| Crystal | Space group | Theory | Volume [Å³/atom] |
|---|---|---|---|
| ZnGeAsP | I2_12_12_1, no. 24 | hybrid DFT (HSE06) | 21 |
| Hg15Cd16NiO16Se16 | P1, no. 1 | DFT (r2SCAN) | 21 |